| Crystal | System | Theory | Remark | Bader charge of As (ground state) [e] | Bader charge of As (with the core hole, counting its charge) [e] |
|---|---|---|---|---|---|
| clean GaAs(110) | surface As atom (bonded to 3 Ga, and to Mg of the adsorbate; 0.2 Å below the adsorbate-free surface's top heavy atom) beside intact adsorbed MgCp2, surface coverage 0.74 nm⁻² | r2SCAN on r2SCAN+rVV10 geometries | partly dissociated, with a bond stretched by over 18% | -0.97 | -0.93 |